- perovskite BaTiO3 with 2 K for Ba and 1 O vacancy per 8 formula units, lowest-energy arrangement identified, zero stress, space group Cm (No. 8): r2SCAN+rVV10 (remark: not checked against measurements) K effective coordination number 11.4, maximum K displacement from the ideal position 0.07 Å, average Ti bond length 1.926 Å, shortest Ti bond length 1.821 Å, Ti effective coordination number 4.8, maximum Ti displacement from the ideal position 0.24 Å